Simulation summary

Cs3RbCd2Pb2 in Pm; DFT (PBEsol); ΔE_mix vs. Cmcm Cs₂CdPb and Cmcm Rb₂CdPb 1.422 meV atom⁻¹
Sn3Te4 in R-3m, neutral Ne interstitial, 28-atom cell, Sn-rich; MACE-MPA-0 (machine-learned potential) (remark: doubtful: it includes the strain energy of another functional's geometry); formation enthalpy 0.27 eV
AgCu₆ in R3̄, Pt on the Ag site, sublattice concentration 1/4; rMS-RPBEl (remark: doubtful: it includes the strain energy of another functional's geometry); substitutional energy -0.87 eV
ScHfRhCo in F4̄3m; optB86b-vdW; magnetic moment 0.14 μ_B/atom
AuCu₂AlS₄ in I4̄2m, Zn on the Al site, sublattice concentration 1/4; AM05; mean density of states in a window of roughly ±0.4 eV centred on EF 0.605 states/eV per atom
ordered AlAs₀.₅Sb₀.₅ (010) surface in R3̄m, 3.8 Å thin film; BEEF-vdW (remark: doubtful: it includes the strain energy of another functional's geometry); surface energy σ 0.40 J/m2
MgSO₄ (110) surface in I4₁/amd, 9.3 Å thin film; hybrid DFT (HSE06); calculated min. direct gap 7.119 eV
MnFe8Pd3 in Pmmm; HSEsol; magnetic moment 2.48 μ_B/atom